Computed values

crystal	space group	system	theory	remark	result
Ta₂AlC	P6₃/mmc	Fe_C center	RPBE on r²SCAN geometries	not checked against measurements	dissolution energy of Fe with bulk Fe and diamond as reference states 5.26 eV
HCOOH(ads) → CHOH(ads) + O(ads) on Mo(110) at a CO precoverage of 7.1 nm⁻²	-	cell cross-section 1.12 nm^2	optB88-vdW//rev-vdW-DF2	the same calculation in rev-vdW-DF2 missed its lab check on clean surfaces' barriers; the barrier may be far too high, as the top wasn't joined to the reactant; no saddle, as the path falls straight to the products	E_max(proposed path) − E(adsorbed reactant) 0.24 eV; highest energy on the proposed pathway, referenced to products adsorbed on separate slabs 1.22 eV
reaction MoI₄* + Si* -> MoI₃* + SiI* on silicon-terminated tetragonal MoSi₂(112) precovered with 16.9 Si/nm²	-	cell cross-section 1.24 nm^2	r²SCAN+rVV10//rev-vdW-DF2	the same calculation in rev-vdW-DF2 missed its lab check on clean surfaces' barriers; the layer has a lower arrangement that the search missed; the barrier may be too high, as the path starts above the reactants' lowest state; the surface itself rearranges; the layer rearranges into a lower form than its reference; the clean surface's value is doubtful	difference in gas-referenced transition-state energy between the covered and clean surfaces (covered − clean) 0.24 eV
quartz (silica)	P3₂21	Ga_Si-P_Si, charge +1, spin 1/2, about C1 symmetry, nucleus: O with 1 Si at 1.60 Å and 1 Ga at 1.75 Å, 2.92 Å from the atom with the most spin	r²SCAN on HSE06 geometries	HSE06, which gave the structure, may spread the hole too far; in a test radical the isotropic part was over 25% off the all-electron value	isotropic part of the ¹⁷O hyperfine tensor -8.93 MHz; electron–nuclear dipolar coupling constant T for ¹⁷O (A∥ = A_iso + 2T) -18.7 MHz
diniobium nitride (Nb₂N)	P3̄1m	interstitial fluorine diffusion, F adjacent to 4 Nb and 2 N at the highest saddle for diffusion parallel to the (001) plane	r²SCAN	-	shortest F-Nb interatomic distance 2.12 angstrom; shortest F-N interatomic distance 2.62 angstrom; F offset from the nearest ideal Nb position 1.72 angstrom; jump length of F 1.75 angstrom
α-alumina	-	Ru_Al center, charge +1, spin 1, about C1 symmetry, nucleus: O with 3 Al at 1.86 to 2.02 Å and 1 Ru at 1.95 Å, 1.95 Å from the atom with the most spin	HSE06	-	¹⁷O A-tensor eigenvalue of smallest magnitude -2.82 MHz; ¹⁷O A-tensor eigenvalue of intermediate magnitude 5.36 MHz; ¹⁷O HFC principal value Aii (greatest in magnitude) -10.7 MHz; core-polarisation term of the isotropic ¹⁷O HFCC 4.60 MHz
an O vacancy with added S near the interface of amorphous HfO2 on amorphous In2O3	-	0.0 Å into the amorphous HfO2 from interface 1	HSE06	one site in one model	total spin magnetization in charge state 0 0.00 Bohr magnetons; shortest bond distance from the S atom, to a neighbouring In, charge state 0 2.451 angstrom; q_IAO(S), charge state 0 -0.41 e
Si vacancy with added 2 H near the interface of SiO2 on the polar faces of 4H-SiC	-	interface 1 (SiO₂ on the silicon face, (0001), of 4H-SiC), 0.7 Å into the 4H-SiC	HISS	one site in one model; not checked against measurements	binding energy of 2 H relative to free atoms (positive = bound), in charge state -2 before and after 8.79 eV; binding energy (positive if bound) relative to 2 free H atoms (Fermi level at the CBM of 4H-SiC) 8.36 eV
O₂ interstitial in amorphous In-Ga oxide with a cation ratio of In:Ga = 3:1	-	averaged over void-adjacent sites	r²SCAN	a learned potential made the glass; not checked against measurements, and a related check on crystals missed	(0/2-) transition level below the conduction band 0.21 eV; (0/-) acceptor level below the conduction band 0.34 eV; (-/2-) double acceptor level below the conduction band 0.08 eV
amorphous In-Ga-Zn oxide (In:Ga:Zn = 5:1:3)	-	Zn atom (neighbours O at 1.92, 1.95 and 1.98 Å; H at 1.77 Å; nearest metal In at 2.98 Å; 1.76 Å from the defect) at an O vacancy holding one H (charge -1; as H on metal; the missing O was bonded to 4 In; nearest metals In at 1.7 Å, In at 1.8 Å, In at 2.2 Å, In at 2.4 Å and Zn at 3.2 Å)	r²SCAN	such values missed their lab check; a learned potential made the glass; it may ionize in a larger cell; metals trap two of the electrons, and in HSE06 such forms are almost never as stable as charge +1	C_Q(⁶⁷Zn) 19.2 MHz; EFG asymmetry parameter η 0.06
the aqueous reaction SiF3(CH2CH3) + HF → CH3(CH3) + SiF4	-	undissociated molecules at 1 mol/L in pure water, no explicit solvent	ωB97M-V/SMD//B3LYP-D4	checked against only a few measurements; the continuum hydrates HF too weakly	reaction free energy at 25 °C -101.2 kJ/mol; ΔE_elec of reaction -98.8 kJ/mol
a free-standing (100) film of 6 cation layers cut from antipolar orthorhombic (Pbca) Hf0.5Zr0.5O2	-	indexed on a 10.0 × 5.2 × 5.1 Å cell, Hf and Zr in alternate planes, with 3 H2O taken up on each face per 27 Å² cell	r²SCAN+rVV10	not checked against measurements; the bare film is only metastable; some molecules are loosely bound and turn easily; sensitive to the arrangement of H	ionization potential change ΔI compared with the bare slab (bulk valence band top to vacuum level, both faces averaged) -1.33 eV
(110) surface of aluminum, initially bare, with 17.8 fluorine atoms added per square nanometer	-	recoil ejection of F from the surface, one trajectory with 10.02 eV imparted along the outward normal to the topmost atom, F, held to the surface by 2 F-Al bonds, 0.90 nm² surface cell at 0 K	r²SCAN molecular dynamics	the fragment may still share charge with the slab where its flight was stopped	kinetic energy of F along the surface normal at t = 5.48 fs 8.55 eV; kinetic energy of F along the surface normal at t = 11.65 fs 6.24 eV; kinetic energy of F along the surface normal at t = 17.64 fs 4.67 eV; kinetic energy of F along the surface normal at t = 26.08 fs 3.32 eV; kinetic energy of F along the surface normal at t = 36.04 fs 2.41 eV; kinetic energy of F along the surface normal at t = 45.6 fs 1.91 eV
4H-silicon carbide	-	Rh_Si center, 4H polytype, charge -2, spin 3/2, on the hexagonal site of Si, about C3v symmetry, nucleus: Rh with 4 C at 2.07 to 2.09 Å, part of the defect and with the most spin	r²SCAN on HSE06 geometries	-	integrated spin magnetization in the atom's Voronoi volume 1.347 electrons
initially bare Si(111), with adatoms and rest atoms (2×2), after adsorbing 10.4 Cl per nm²	-	reaction Cl(g) → Cl(surface), 1.53 nm² cell	rev-vdW-DF2//r²SCAN+rVV10	r2SCAN+rVV10 missed its lab check on metals; a rebuilt layer, which a real surface needn't reach	ΔEr averaged over coverage from 0 to this value -3.73 eV
monoclinic hafnium oxide	-	In_Hf-Cuᵢ, charge -1, spin 1/2, about C1 symmetry, nucleus: Cu with 3 O at 1.96 to 2.27 Å, 1 In at 2.58 Å and 3 Hf at 2.58 to 2.76 Å, part of the defect and with the most spin	HSE06	not checked against measurements; this charge is never the stable one	CQ(⁶³Cu) -45.9 MHz; EFG asymmetry parameter η 0.45
2H-aluminum nitride	-	Pt_Al center, charge 0, spin 3/2, about C3v symmetry, nucleus: Al with 4 N at 1.87 to 1.89 Å, 3.1 Å from the atom with the most spin, mean of 3 alike	HSE06	the isotropic part lacks core polarization	aluminum-27 A-tensor principal value closest to zero -0.12 MHz; ²⁷Al principal hyperfine constant Aii (middle in magnitude) 0.50 MHz; ²⁷Al principal hyperfine constant Aii (largest in magnitude) 1.64 MHz
HfO₂ (polar orthorhombic, No. 29) doped with Ca and W on 6.25% and 6.25% of the cation sites respectively	-	fully relaxed, one Hf₂₈Ca₂W₂O₆₄ SQS, uniform switching through the tetragonal P4_2/nmc structure	HSE06 on r²SCAN+rVV10 geometries	-	computed bandgap (at the transition state) 4.16 eV
5-atom Zn cluster on the bare InP(110) surface	-	unreacted with the surface	r²SCAN+rVV10	this method missed its lab check; the flat form isn't level	energy of the heaped or upright form relative to the flat-lying form 0.41 eV
wurtzite GaN	P63mc	Ir on Ga's site, charge +2	r²SCAN	-	N Bader charge averaged over 3 atoms located 1.9 Å from the center of the defect -1.30 e; Bader charge of one N atom 2.0 Å from the defect center -1.31 e; Bader charge of one N atom 3.1 Å from the defect center -1.61 e; Ga Bader charge averaged over 7 atoms located 3.2 Å from the center of the defect 1.61 e; Ga Bader charge averaged over 3 atoms located 3.3 Å from the center of the defect 1.61 e
amorphous In-Ga oxide (In:Ga = 1:1)	-	O atom (neighbours Ga at 1.91 Å (which has 4 O), Ga at 1.97 Å (5 O), In at 2.11 Å (5 O)), defect-free, quenched sample 7	r²SCAN	not checked against measurements; a learned potential made the glass	initial-state O 1s binding energy relative to the average for oxygen in the defect-free film -0.33 eV
reaction Zr(N(CH3)2)* → Zr* + N(CH3)2* on Al-terminated D023-ZrAl3(110)	-	-	optB88-vdW//rev-vdW-DF2	the same calculation in rev-vdW-DF2 missed its lab check; the barrier may be too low, as DFT didn't follow the whole path; an earlier saddle may be higher	forward activation barrier from the adsorbed reactant 0.96 eV
Si2N2O	Cmc21	Ni on Si's site, charge +1, spin 5/2, about C1 symmetry, nucleus: Si with 1 O at 1.61 Å and 3 N at 1.70 to 1.75 Å, 3.06 Å from the atom with the most spin	PBEsol on HSE06 geometries	-	integrated spin magnetization in the atom's Voronoi volume 0.012 electrons
•N≡Al2Ga dangling bond with an added F, near the interface of Si₃N₄ on polar-face Al₀.₂₅Ga₀.₇₅N	-	d = 1.0 Å into Al₀.₂₅Ga₀.₇₅N, interface 2: N-polar Al₀.₂₅Ga₀.₇₅N(0001̄)/Si₃N₄	r²SCAN	one site in one model; the site was built around H, so may be tight; a lower structure may be missing; a nearby site is lower; a lower state of another sort isn't counted; not checked against measurements	F passivation (binding) energy vs. interstitial F at 6.0 Å depth in Al₀.₂₅Ga₀.₇₅N, EF − E_VBM = 0 in Al₀.₂₅Ga₀.₇₅N, positive if bound 2.64 eV